Simulation summary

Fm-3m platinum (100) deposited on Cmc2_1 Ca3Ti2O7 (100) by r2SCAN+rVV10 (remark: this method failed a lab check: work of separation) → work of separation per unit area 1.55 J/m2
Fm-3m strontium selenide (100) deposited on R-3m antimony telluride (0001) by r2SCAN+rVV10 → work of separation per unit area 0.318 J/m2, shortest nearest-neighbor distance across the interface 3.54 Å, interface dipole -0.261 eV